First-principles data

- amorphous SiO2 with 4.1 OH per nm², inhibitor layer of butanethiol (bound by BuSH + OH* → C4H9S* + H2O), 1.45 nm² cell: ωB97M-V//r²SCAN+rVV10 (remark: r2SCAN+rVV10 missed its lab check on layers' densities and losses; one patch of a glass that a learned potential made; the full layer is unfavourable at 200 °C and 100 Pa; the slab has a lower form; this layer may not form) saturated surface coverage, with filling stopped when sites run out or the energy gain per further molecule is more than 0.5 eV below that of the first 3.4 molecules per nm²